We ran LDA on Li2TaVN4 (C2/m) and found that its average volume per atom is 9.2 Å3/atom.
When an ultrathin sheet of TiSnS$_4$ is calculated with HSEsol, the calculated bandgap energy is 0.75 eV.